Relaxed structures from a DFT study of these cases:
- a 2-atom Zn cluster on bare ZrN(100)
- a single Zn adatom on bare ZrN(100)
- a 3-atom Zn cluster on bare ZrN(100)
- a 4-atom Zn cluster on bare ZrN(100)
- a 5-atom Zn cluster on bare ZrN(100)
- a 6-atom Zn cluster on bare ZrN(100)

They can include metastable forms and reference structures, such as a clean host or a free molecule. Learned potentials proposed many of the starting structures, and made any amorphous part.

A slab (N52Zn4Zr52), relaxed in r2SCAN+rVV10 with the first 52 atoms held:
108
Lattice="11.6696 0 0 0 11.6696 0 0 0 25.4" pbc="T T F"
N 0 0 2
Zr 2.244 0.449 2
N 4.488 0.898 2
Zr 6.732 1.346 2
N 8.977 1.795 2
Zr 11.221 2.244 2
N 1.795 2.693 2
Zr 4.04 3.142 2
N 6.284 3.591 2
Zr 8.528 4.04 2
N 10.772 4.488 2
Zr 1.346 4.937 2
N 3.591 5.386 2
Zr 5.835 5.835 2
N 8.079 6.284 2
Zr 10.323 6.732 2
N 0.898 7.181 2
Zr 3.142 7.63 2
N 5.386 8.079 2
Zr 7.63 8.528 2
N 9.874 8.977 2
Zr 0.449 9.425 2
N 2.693 9.874 2
Zr 4.937 10.323 2
N 7.181 10.772 2
Zr 9.425 11.221 2
Zr 0 0 4.289
N 2.244 0.449 4.289
Zr 4.488 0.898 4.289
N 6.732 1.346 4.289
Zr 8.977 1.795 4.289
N 11.221 2.244 4.289
Zr 1.795 2.693 4.289
N 4.04 3.142 4.289
Zr 6.284 3.591 4.289
N 8.528 4.04 4.289
Zr 10.772 4.488 4.289
N 1.346 4.937 4.289
Zr 3.591 5.386 4.289
N 5.835 5.835 4.289
Zr 8.079 6.284 4.289
N 10.323 6.732 4.289
Zr 0.898 7.181 4.289
N 3.142 7.63 4.289
Zr 5.386 8.079 4.289
N 7.63 8.528 4.289
Zr 9.874 8.977 4.289
N 0.449 9.425 4.289
Zr 2.693 9.874 4.289
N 4.937 10.323 4.289
Zr 7.181 10.772 4.289
N 9.425 11.221 4.289
N 10.772 4.488 6.541
N 11.668 0 6.64
Zr 2.243 0.46 6.579
N 4.493 0.907 6.621
Zr 6.74 1.355 6.578
Zr 11.221 2.243 6.589
Zr 4.038 3.149 6.578
Zr 8.511 4.038 6.576
Zr 1.364 4.938 6.576
Zr 5.836 5.828 6.578
Zr 10.323 6.734 6.589
Zr 3.134 7.622 6.579
N 5.381 8.07 6.621
Zr 7.63 8.517 6.579
N 9.876 8.977 6.638
Zr 0.452 9.419 6.578
N 2.692 9.873 6.614
Zr 4.937 10.323 6.585
N 7.182 10.773 6.614
Zr 9.422 11.228 6.578
N 8.976 1.795 6.659
N 1.799 2.693 6.661
N 6.28 3.591 6.68
N 3.594 5.385 6.681
N 8.076 6.284 6.662
N 0.898 7.182 6.66
N 8.547 4.045 8.738
Zr 10.772 4.489 8.727
N 1.327 4.933 8.738
Zr 4.49 0.886 8.787
N 11.226 2.228 8.819
N 10.316 6.752 8.823
Zr 5.384 8.09 8.788
Zr 9.866 8.991 8.813
Zr 2.699 9.878 8.783
Zr 7.175 10.768 8.783
Zr 0.008 11.655 8.816
N 2.252 0.45 8.916
N 6.728 1.331 8.88
Zr 8.973 1.788 8.916
Zr 1.803 2.69 8.916
N 4.06 3.134 8.89
Zr 6.288 3.587 8.899
Zr 3.586 5.389 8.9
N 5.815 5.842 8.89
Zr 8.074 6.286 8.914
Zr 0.9 7.188 8.914
N 3.147 7.644 8.88
N 7.623 8.527 8.917
N 0.453 9.43 8.919
N 4.937 10.323 8.933
N 9.421 11.217 8.918
Zn 8.69 4.048 10.902
Zn 1.187 4.916 10.902
Zn 11.104 2.916 10.987
Zn 10.446 6.03 11.004

A slab (N52Zn4Zr52), relaxed in r2SCAN+rVV10 with the first 52 atoms held:
108
Lattice="11.6696 0 0 0 11.6696 0 0 0 25.4" pbc="T T F"
N 0 0 2
Zr 2.244 0.449 2
N 4.488 0.898 2
Zr 6.732 1.346 2
N 8.977 1.795 2
Zr 11.221 2.244 2
N 1.795 2.693 2
Zr 4.04 3.142 2
N 6.284 3.591 2
Zr 8.528 4.04 2
N 10.772 4.488 2
Zr 1.346 4.937 2
N 3.591 5.386 2
Zr 5.835 5.835 2
N 8.079 6.284 2
Zr 10.323 6.732 2
N 0.898 7.181 2
Zr 3.142 7.63 2
N 5.386 8.079 2
Zr 7.63 8.528 2
N 9.874 8.977 2
Zr 0.449 9.425 2
N 2.693 9.874 2
Zr 4.937 10.323 2
N 7.181 10.772 2
Zr 9.425 11.221 2
Zr 0 0 4.289
N 2.244 0.449 4.289
Zr 4.488 0.898 4.289
N 6.732 1.346 4.289
Zr 8.977 1.795 4.289
N 11.221 2.244 4.289
Zr 1.795 2.693 4.289
N 4.04 3.142 4.289
Zr 6.284 3.591 4.289
N 8.528 4.04 4.289
Zr 10.772 4.488 4.289
N 1.346 4.937 4.289
Zr 3.591 5.386 4.289
N 5.835 5.835 4.289
Zr 8.079 6.284 4.289
N 10.323 6.732 4.289
Zr 0.898 7.181 4.289
N 3.142 7.63 4.289
Zr 5.386 8.079 4.289
N 7.63 8.528 4.289
Zr 9.874 8.977 4.289
N 0.449 9.425 4.289
Zr 2.693 9.874 4.289
N 4.937 10.323 4.289
Zr 7.181 10.772 4.289
N 9.425 11.221 4.289
N 0 0 6.543
Zr 2.262 0.45 6.575
Zr 6.734 1.339 6.579
Zr 11.221 2.246 6.588
Zr 4.032 3.132 6.578
N 6.279 3.582 6.622
Zr 8.529 4.028 6.577
N 10.773 4.489 6.641
Zr 1.35 4.93 6.576
N 3.59 5.385 6.615
Zr 5.835 5.835 6.587
N 8.08 6.284 6.615
Zr 10.32 6.74 6.576
N 0.897 7.181 6.641
Zr 3.141 7.642 6.577
N 5.391 8.088 6.622
Zr 7.638 8.538 6.578
Zr 0.449 9.424 6.587
Zr 4.936 10.331 6.579
Zr 9.407 11.22 6.575
N 4.492 0.897 6.681
N 8.973 1.796 6.662
N 1.795 2.694 6.66
N 9.874 8.976 6.66
N 2.696 9.874 6.662
N 7.178 10.773 6.681
Zr 0 -0.001 8.731
N 2.226 0.445 8.734
N 9.444 11.225 8.734
N 11.215 2.26 8.813
Zr 6.283 3.602 8.787
Zr 10.764 4.502 8.817
Zr 3.598 5.389 8.783
Zr 8.072 6.281 8.783
Zr 0.906 7.168 8.816
Zr 5.387 8.068 8.787
N 0.455 9.409 8.818
Zr 4.482 0.901 8.903
N 6.711 1.354 8.891
Zr 8.973 1.797 8.917
Zr 1.796 2.698 8.917
N 4.045 3.157 8.879
N 8.52 4.04 8.914
N 1.351 4.942 8.915
N 5.835 5.835 8.934
N 10.319 6.727 8.916
N 3.15 7.63 8.914
N 7.625 8.513 8.88
Zr 9.873 8.972 8.916
Zr 2.696 9.873 8.917
N 4.958 10.316 8.891
Zr 7.188 10.769 8.904
Zn 2.086 0.436 10.904
Zn 9.579 11.237 10.904
Zn 11.337 1.575 10.996
Zn 0.33 10.102 11.003

A slab (N52Zn4Zr52), relaxed in r2SCAN+rVV10 with the first 52 atoms held:
108
Lattice="11.6696 0 0 0 11.6696 0 0 0 25.4" pbc="T T F"
N 0 0 2
Zr 2.244 0.449 2
N 4.488 0.898 2
Zr 6.732 1.346 2
N 8.977 1.795 2
Zr 11.221 2.244 2
N 1.795 2.693 2
Zr 4.04 3.142 2
N 6.284 3.591 2
Zr 8.528 4.04 2
N 10.772 4.488 2
Zr 1.346 4.937 2
N 3.591 5.386 2
Zr 5.835 5.835 2
N 8.079 6.284 2
Zr 10.323 6.732 2
N 0.898 7.181 2
Zr 3.142 7.63 2
N 5.386 8.079 2
Zr 7.63 8.528 2
N 9.874 8.977 2
Zr 0.449 9.425 2
N 2.693 9.874 2
Zr 4.937 10.323 2
N 7.181 10.772 2
Zr 9.425 11.221 2
Zr 0 0 4.289
N 2.244 0.449 4.289
Zr 4.488 0.898 4.289
N 6.732 1.346 4.289
Zr 8.977 1.795 4.289
N 11.221 2.244 4.289
Zr 1.795 2.693 4.289
N 4.04 3.142 4.289
Zr 6.284 3.591 4.289
N 8.528 4.04 4.289
Zr 10.772 4.488 4.289
N 1.346 4.937 4.289
Zr 3.591 5.386 4.289
N 5.835 5.835 4.289
Zr 8.079 6.284 4.289
N 10.323 6.732 4.289
Zr 0.898 7.181 4.289
N 3.142 7.63 4.289
Zr 5.386 8.079 4.289
N 7.63 8.528 4.289
Zr 9.874 8.977 4.289
N 0.449 9.425 4.289
Zr 2.693 9.874 4.289
N 4.937 10.323 4.289
Zr 7.181 10.772 4.289
N 9.425 11.221 4.289
Zr 2.239 0.451 6.578
Zr 6.742 1.341 6.594
N 8.978 1.796 6.643
Zr 11.216 2.234 6.572
N 1.796 2.695 6.615
Zr 4.05 3.139 6.579
Zr 8.525 4.029 6.571
N 10.77 4.485 6.61
Zr 1.35 4.942 6.578
N 3.595 5.38 6.609
Zr 5.838 5.826 6.578
N 8.081 6.285 6.619
Zr 10.326 6.741 6.577
N 0.897 7.191 6.605
Zr 3.142 7.627 6.58
N 5.388 8.082 6.619
Zr 7.628 8.542 6.573
Zr 0.441 9.436 6.577
N 2.694 9.876 6.618
Zr 4.948 10.333 6.572
N 7.178 10.769 6.624
Zr 9.416 11.228 6.593
N 4.492 0.9 6.652
N 6.288 3.58 6.656
N 9.872 8.985 6.654
N 11.66 11.668 6.652
Zr 4.467 0.896 8.848
N 6.728 1.319 8.765
Zr 1.795 2.704 8.782
Zr 10.783 4.505 8.774
Zr 3.589 5.389 8.781
Zr 8.082 6.283 8.782
Zr 0.903 7.182 8.777
Zr 5.381 8.069 8.786
Zr 9.88 8.963 8.849
Zr 2.692 9.868 8.783
N 9.402 11.207 8.764
Zr 0.023 0.004 8.872
N 2.244 0.451 8.94
Zr 8.996 1.823 8.9
N 11.235 2.277 8.87
N 4.032 3.15 8.88
Zr 6.281 3.607 8.874
N 8.548 4.065 8.87
N 1.353 4.94 8.925
N 5.84 5.83 8.931
N 10.324 6.743 8.928
N 3.141 7.633 8.926
N 7.628 8.5 8.856
N 0.458 9.421 8.88
N 4.914 10.304 8.856
Zr 7.171 10.761 8.915
Zn 6.89 1.483 10.941
Zn 9.489 11.418 10.939
Zn 7.184 10.78 11.81
Zn 8.322 0.809 13.078

A slab (N52Zn4Zr52), relaxed in RPBE with the first 52 atoms held:
108
Lattice="11.6696 0 0 0 11.6696 0 0 0 25.4" pbc="T T F"
N 0 0 2
Zr 2.244 0.449 2
N 4.488 0.898 2
Zr 6.732 1.346 2
N 8.977 1.795 2
Zr 11.221 2.244 2
N 1.795 2.693 2
Zr 4.04 3.142 2
N 6.284 3.591 2
Zr 8.528 4.04 2
N 10.772 4.488 2
Zr 1.346 4.937 2
N 3.591 5.386 2
Zr 5.835 5.835 2
N 8.079 6.284 2
Zr 10.323 6.732 2
N 0.898 7.181 2
Zr 3.142 7.63 2
N 5.386 8.079 2
Zr 7.63 8.528 2
N 9.874 8.977 2
Zr 0.449 9.425 2
N 2.693 9.874 2
Zr 4.937 10.323 2
N 7.181 10.772 2
Zr 9.425 11.221 2
Zr 0 0 4.289
N 2.244 0.449 4.289
Zr 4.488 0.898 4.289
N 6.732 1.346 4.289
Zr 8.977 1.795 4.289
N 11.221 2.244 4.289
Zr 1.795 2.693 4.289
N 4.04 3.142 4.289
Zr 6.284 3.591 4.289
N 8.528 4.04 4.289
Zr 10.772 4.488 4.289
N 1.346 4.937 4.289
Zr 3.591 5.386 4.289
N 5.835 5.835 4.289
Zr 8.079 6.284 4.289
N 10.323 6.732 4.289
Zr 0.898 7.181 4.289
N 3.142 7.63 4.289
Zr 5.386 8.079 4.289
N 7.63 8.528 4.289
Zr 9.874 8.977 4.289
N 0.449 9.425 4.289
Zr 2.693 9.874 4.289
N 4.937 10.323 4.289
Zr 7.181 10.772 4.289
N 9.425 11.221 4.289
Zr 2.245 0.457 6.62
N 4.492 0.905 6.647
Zr 6.735 1.353 6.62
Zr 11.22 2.247 6.628
Zr 4.042 3.149 6.619
Zr 8.519 4.04 6.62
N 10.772 4.488 6.612
Zr 1.356 4.936 6.619
Zr 5.832 5.828 6.619
Zr 10.324 6.73 6.627
Zr 3.139 7.623 6.62
N 5.382 8.072 6.647
Zr 7.629 8.52 6.62
Zr 0.452 9.422 6.618
N 2.693 9.873 6.64
Zr 4.937 10.323 6.625
N 7.181 10.774 6.639
Zr 9.423 11.225 6.619
N -0.001 0.002 6.654
N 8.975 1.796 6.683
N 1.798 2.693 6.685
N 6.283 3.592 6.7
N 3.591 5.385 6.701
N 8.076 6.283 6.685
N 0.899 7.181 6.683
N 9.875 8.975 6.652
Zr 4.49 0.888 8.841
N 8.547 4.046 8.824
Zr 10.771 4.491 8.834
N 1.326 4.933 8.822
Zr 5.385 8.088 8.841
Zr 2.697 9.878 8.836
Zr 7.177 10.768 8.836
Zr 8.971 1.788 8.943
N 11.226 2.227 8.905
Zr 1.804 2.69 8.942
Zr 8.071 6.287 8.939
N 10.317 6.753 8.909
Zr 0.902 7.188 8.94
Zr 9.869 8.989 8.851
Zr 0.005 11.657 8.854
N 2.249 0.449 8.999
N 6.727 1.33 8.957
N 4.058 3.133 8.971
Zr 6.286 3.588 8.95
Zr 3.587 5.389 8.952
N 5.817 5.843 8.972
N 3.147 7.646 8.958
N 7.626 8.528 9.001
N 0.452 9.428 9.004
N 4.937 10.323 9.009
N 9.422 11.219 9.002
Zn 8.429 3.97 11.182
Zn 1.452 4.982 11.177
Zn 11.111 2.983 11.316
Zn 10.443 5.933 11.35

A slab (N52Zn4Zr52), relaxed in PBEsol with the first 52 atoms held:
108
Lattice="11.6696 0 0 0 11.6696 0 0 0 25.4" pbc="T T F"
N 0 0 2
Zr 2.244 0.449 2
N 4.488 0.898 2
Zr 6.732 1.346 2
N 8.977 1.795 2
Zr 11.221 2.244 2
N 1.795 2.693 2
Zr 4.04 3.142 2
N 6.284 3.591 2
Zr 8.528 4.04 2
N 10.772 4.488 2
Zr 1.346 4.937 2
N 3.591 5.386 2
Zr 5.835 5.835 2
N 8.079 6.284 2
Zr 10.323 6.732 2
N 0.898 7.181 2
Zr 3.142 7.63 2
N 5.386 8.079 2
Zr 7.63 8.528 2
N 9.874 8.977 2
Zr 0.449 9.425 2
N 2.693 9.874 2
Zr 4.937 10.323 2
N 7.181 10.772 2
Zr 9.425 11.221 2
Zr 0 0 4.289
N 2.244 0.449 4.289
Zr 4.488 0.898 4.289
N 6.732 1.346 4.289
Zr 8.977 1.795 4.289
N 11.221 2.244 4.289
Zr 1.795 2.693 4.289
N 4.04 3.142 4.289
Zr 6.284 3.591 4.289
N 8.528 4.04 4.289
Zr 10.772 4.488 4.289
N 1.346 4.937 4.289
Zr 3.591 5.386 4.289
N 5.835 5.835 4.289
Zr 8.079 6.284 4.289
N 10.323 6.732 4.289
Zr 0.898 7.181 4.289
N 3.142 7.63 4.289
Zr 5.386 8.079 4.289
N 7.63 8.528 4.289
Zr 9.874 8.977 4.289
N 0.449 9.425 4.289
Zr 2.693 9.874 4.289
N 4.937 10.323 4.289
Zr 7.181 10.772 4.289
N 9.425 11.221 4.289
N 10.772 4.488 6.509
Zr 2.244 0.458 6.557
N 4.492 0.903 6.588
Zr 6.739 1.352 6.558
N 8.974 1.795 6.618
Zr 11.22 2.245 6.569
N 1.799 2.692 6.619
Zr 4.037 3.145 6.557
N 6.28 3.592 6.636
Zr 8.516 4.038 6.559
Zr 1.359 4.938 6.559
N 3.594 5.385 6.636
Zr 5.838 5.832 6.557
N 8.075 6.285 6.619
Zr 10.324 6.732 6.569
N 0.9 7.182 6.618
Zr 3.136 7.625 6.558
N 5.382 8.074 6.588
Zr 7.63 8.519 6.557
N 9.876 8.978 6.603
Zr 0.453 9.418 6.555
N 2.693 9.874 6.583
Zr 4.937 10.323 6.559
N 7.181 10.772 6.583
Zr 9.421 11.228 6.555
N 11.668 11.668 6.603
Zr 4.491 0.89 8.739
N 8.54 4.044 8.741
Zr 10.772 4.488 8.666
N 1.334 4.933 8.741
Zr 5.384 8.087 8.739
Zr 2.699 9.877 8.735
Zr 7.175 10.77 8.735
Zr 8.972 1.783 8.836
N 11.227 2.22 8.809
Zr 1.805 2.685 8.835
Zr 6.277 3.585 8.818
Zr 3.597 5.391 8.818
Zr 8.069 6.292 8.835
N 10.317 6.756 8.81
Zr 0.902 7.194 8.836
Zr 9.867 8.992 8.759
Zr 0.007 11.654 8.759
N 2.252 0.446 8.875
N 6.726 1.332 8.854
N 4.057 3.134 8.862
N 5.817 5.842 8.862
N 3.149 7.645 8.854
N 7.622 8.531 8.875
N 0.453 9.431 8.878
N 4.937 10.323 8.883
N 9.421 11.215 8.878
Zn 11.105 2.921 10.933
Zn 8.768 4.064 10.854
Zn 1.107 4.912 10.854
Zn 10.439 6.054 10.934

A slab (N52Zn4Zr52), relaxed in RPBE with the first 52 atoms held:
108
Lattice="11.6696 0 0 0 11.6696 0 0 0 25.4" pbc="T T F"
N 0 0 2
Zr 2.244 0.449 2
N 4.488 0.898 2
Zr 6.732 1.346 2
N 8.977 1.795 2
Zr 11.221 2.244 2
N 1.795 2.693 2
Zr 4.04 3.142 2
N 6.284 3.591 2
Zr 8.528 4.04 2
N 10.772 4.488 2
Zr 1.346 4.937 2
N 3.591 5.386 2
Zr 5.835 5.835 2
N 8.079 6.284 2
Zr 10.323 6.732 2
N 0.898 7.181 2
Zr 3.142 7.63 2
N 5.386 8.079 2
Zr 7.63 8.528 2
N 9.874 8.977 2
Zr 0.449 9.425 2
N 2.693 9.874 2
Zr 4.937 10.323 2
N 7.181 10.772 2
Zr 9.425 11.221 2
Zr 0 0 4.289
N 2.244 0.449 4.289
Zr 4.488 0.898 4.289
N 6.732 1.346 4.289
Zr 8.977 1.795 4.289
N 11.221 2.244 4.289
Zr 1.795 2.693 4.289
N 4.04 3.142 4.289
Zr 6.284 3.591 4.289
N 8.528 4.04 4.289
Zr 10.772 4.488 4.289
N 1.346 4.937 4.289
Zr 3.591 5.386 4.289
N 5.835 5.835 4.289
Zr 8.079 6.284 4.289
N 10.323 6.732 4.289
Zr 0.898 7.181 4.289
N 3.142 7.63 4.289
Zr 5.386 8.079 4.289
N 7.63 8.528 4.289
Zr 9.874 8.977 4.289
N 0.449 9.425 4.289
Zr 2.693 9.874 4.289
N 4.937 10.323 4.289
Zr 7.181 10.772 4.289
N 9.425 11.221 4.289
Zr 2.239 0.451 6.621
Zr 6.742 1.343 6.633
Zr 11.216 2.237 6.62
N 1.795 2.695 6.641
Zr 4.047 3.141 6.621
Zr 8.527 4.031 6.619
N 10.772 4.486 6.637
Zr 1.349 4.94 6.618
N 3.594 5.383 6.639
Zr 5.838 5.83 6.622
N 8.081 6.284 6.644
Zr 10.325 6.737 6.618
N 0.898 7.187 6.635
Zr 3.144 7.629 6.622
N 5.388 8.082 6.643
Zr 7.628 8.537 6.617
Zr 0.445 9.434 6.621
N 2.694 9.876 6.642
Zr 4.944 10.329 6.618
Zr 9.419 11.229 6.633
N 11.661 -0.001 6.674
N 4.493 0.9 6.67
N 8.977 1.795 6.667
N 6.286 3.583 6.678
N 9.873 8.984 6.672
N 7.179 10.771 6.66
Zr 1.796 2.701 8.836
Zr 10.779 4.499 8.83
Zr 3.59 5.389 8.838
Zr 8.082 6.283 8.836
Zr 0.903 7.183 8.833
Zr 5.384 8.075 8.84
Zr 2.691 9.87 8.837
Zr 0.017 0.003 8.911
Zr 4.471 0.898 8.88
N 6.724 1.327 8.866
Zr 8.988 1.812 8.935
Zr 6.281 3.603 8.913
Zr 9.88 8.966 8.88
Zr 7.178 10.77 8.947
N 9.41 11.206 8.866
N 2.243 0.451 9.019
N 11.233 2.271 8.957
N 4.032 3.149 8.972
N 8.546 4.061 8.959
N 1.353 4.94 9.002
N 5.839 5.833 9.009
N 10.325 6.739 9.007
N 3.141 7.633 9.005
N 7.63 8.507 8.951
N 0.455 9.42 8.972
N 4.919 10.312 8.951
Zn 7.002 1.614 11.264
Zn 9.558 11.581 11.263
Zn 7.125 10.698 11.976
Zn 8.223 0.666 13.629

A slab (N52Zn4Zr52), relaxed in PBEsol with the first 52 atoms held:
108
Lattice="11.6696 0 0 0 11.6696 0 0 0 25.4" pbc="T T F"
N 0 0 2
Zr 2.244 0.449 2
N 4.488 0.898 2
Zr 6.732 1.346 2
N 8.977 1.795 2
Zr 11.221 2.244 2
N 1.795 2.693 2
Zr 4.04 3.142 2
N 6.284 3.591 2
Zr 8.528 4.04 2
N 10.772 4.488 2
Zr 1.346 4.937 2
N 3.591 5.386 2
Zr 5.835 5.835 2
N 8.079 6.284 2
Zr 10.323 6.732 2
N 0.898 7.181 2
Zr 3.142 7.63 2
N 5.386 8.079 2
Zr 7.63 8.528 2
N 9.874 8.977 2
Zr 0.449 9.425 2
N 2.693 9.874 2
Zr 4.937 10.323 2
N 7.181 10.772 2
Zr 9.425 11.221 2
Zr 0 0 4.289
N 2.244 0.449 4.289
Zr 4.488 0.898 4.289
N 6.732 1.346 4.289
Zr 8.977 1.795 4.289
N 11.221 2.244 4.289
Zr 1.795 2.693 4.289
N 4.04 3.142 4.289
Zr 6.284 3.591 4.289
N 8.528 4.04 4.289
Zr 10.772 4.488 4.289
N 1.346 4.937 4.289
Zr 3.591 5.386 4.289
N 5.835 5.835 4.289
Zr 8.079 6.284 4.289
N 10.323 6.732 4.289
Zr 0.898 7.181 4.289
N 3.142 7.63 4.289
Zr 5.386 8.079 4.289
N 7.63 8.528 4.289
Zr 9.874 8.977 4.289
N 0.449 9.425 4.289
Zr 2.693 9.874 4.289
N 4.937 10.323 4.289
Zr 7.181 10.772 4.289
N 9.425 11.221 4.289
Zr 2.24 0.45 6.557
N 4.492 0.9 6.613
Zr 6.744 1.34 6.574
N 8.978 1.796 6.599
Zr 11.215 2.235 6.556
N 1.796 2.694 6.584
Zr 4.048 3.14 6.558
N 6.287 3.583 6.617
Zr 8.527 4.029 6.555
N 10.772 4.487 6.58
Zr 1.35 4.941 6.554
N 3.594 5.382 6.581
Zr 5.837 5.828 6.556
N 8.081 6.285 6.585
Zr 10.325 6.739 6.554
N 0.897 7.188 6.578
Zr 3.142 7.627 6.556
N 5.387 8.082 6.589
Zr 7.628 8.542 6.555
N 9.872 8.983 6.615
Zr 0.442 9.434 6.557
N 2.695 9.876 6.586
Zr 4.948 10.332 6.555
N 7.178 10.77 6.586
Zr 9.415 11.229 6.574
N 11.663 11.668 6.614
Zr 1.795 2.702 8.733
Zr 10.779 4.5 8.728
Zr 3.59 5.388 8.733
Zr 8.081 6.282 8.732
Zr 0.902 7.184 8.73
Zr 5.383 8.072 8.739
Zr 2.692 9.869 8.734
Zr 0.022 0.005 8.802
Zr 4.467 0.895 8.783
N 6.721 1.328 8.757
Zr 8.997 1.824 8.821
N 11.238 2.275 8.844
Zr 6.283 3.608 8.803
N 8.546 4.065 8.844
N 7.629 8.497 8.831
Zr 9.877 8.961 8.784
N 4.909 10.305 8.831
Zr 7.17 10.759 8.84
N 9.412 11.205 8.756
N 2.244 0.451 8.893
N 4.032 3.15 8.854
N 1.353 4.941 8.878
N 5.838 5.832 8.886
N 10.325 6.739 8.882
N 3.14 7.632 8.88
N 0.456 9.419 8.853
Zn 6.966 1.451 10.913
Zn 9.432 11.476 10.912
Zn 7.138 10.707 11.743
Zn 8.255 0.71 13.097

A slab (N52Zn5Zr52), relaxed in r2SCAN+rVV10 with the first 52 atoms held:
109
Lattice="11.6696 0 0 0 11.6696 0 0 0 25.4" pbc="T T F"
N 0 0 2
Zr 2.244 0.449 2
N 4.488 0.898 2
Zr 6.732 1.346 2
N 8.977 1.795 2
Zr 11.221 2.244 2
N 1.795 2.693 2
Zr 4.04 3.142 2
N 6.284 3.591 2
Zr 8.528 4.04 2
N 10.772 4.488 2
Zr 1.346 4.937 2
N 3.591 5.386 2
Zr 5.835 5.835 2
N 8.079 6.284 2
Zr 10.323 6.732 2
N 0.898 7.181 2
Zr 3.142 7.63 2
N 5.386 8.079 2
Zr 7.63 8.528 2
N 9.874 8.977 2
Zr 0.449 9.425 2
N 2.693 9.874 2
Zr 4.937 10.323 2
N 7.181 10.772 2
Zr 9.425 11.221 2
Zr 0 0 4.289
N 2.244 0.449 4.289
Zr 4.488 0.898 4.289
N 6.732 1.346 4.289
Zr 8.977 1.795 4.289
N 11.221 2.244 4.289
Zr 1.795 2.693 4.289
N 4.04 3.142 4.289
Zr 6.284 3.591 4.289
N 8.528 4.04 4.289
Zr 10.772 4.488 4.289
N 1.346 4.937 4.289
Zr 3.591 5.386 4.289
N 5.835 5.835 4.289
Zr 8.079 6.284 4.289
N 10.323 6.732 4.289
Zr 0.898 7.181 4.289
N 3.142 7.63 4.289
Zr 5.386 8.079 4.289
N 7.63 8.528 4.289
Zr 9.874 8.977 4.289
N 0.449 9.425 4.289
Zr 2.693 9.874 4.289
N 4.937 10.323 4.289
Zr 7.181 10.772 4.289
N 9.425 11.221 4.289
Zr 2.239 0.453 6.585
Zr 6.724 1.346 6.575
N 8.975 1.795 6.594
Zr 11.226 2.246 6.588
Zr 4.039 3.14 6.583
N 6.281 3.588 6.635
Zr 8.531 4.048 6.585
Zr 1.338 4.928 6.581
N 3.588 5.383 6.617
Zr 5.842 5.832 6.576
Zr 10.322 6.728 6.581
N 0.895 7.185 6.619
Zr 3.144 7.63 6.577
N 5.391 8.076 6.62
Zr 7.636 8.527 6.578
Zr 0.443 9.436 6.578
N 2.694 9.877 6.618
Zr 4.945 10.327 6.579
N 7.183 10.772 6.636
Zr 9.433 11.216 6.583
N -0.001 0.002 6.651
N 4.487 0.899 6.657
N 1.793 2.691 6.665
N 10.77 4.488 6.651
N 8.082 6.284 6.662
N 9.877 8.976 6.661
Zr 4.501 0.898 8.847
N 6.722 1.341 8.826
Zr 8.928 1.785 8.802
N 11.201 2.239 8.766
N 8.508 4.024 8.761
Zr 3.584 5.388 8.78
Zr 0.906 7.186 8.778
Zr 5.384 8.073 8.781
Zr 2.702 9.873 8.78
N 9.401 11.227 8.763
Zr 0.019 0 8.901
N 2.256 0.444 8.901
Zr 1.804 2.695 8.864
N 4.016 3.147 8.901
Zr 6.267 3.612 8.86
Zr 10.787 4.497 8.901
N 1.349 4.948 8.897
N 5.827 5.846 8.883
Zr 8.085 6.291 8.872
N 10.341 6.758 8.883
N 3.147 7.632 8.911
N 7.634 8.506 8.891
Zr 9.888 8.975 8.869
N 0.477 9.419 8.872
N 4.93 10.309 8.892
Zr 7.178 10.747 8.86
Zn 8.763 3.964 10.94
Zn 9.648 11.381 10.945
Zn 10.805 2.17 10.972
Zn 6.779 2.535 11.541
Zn 7.268 0.193 11.573
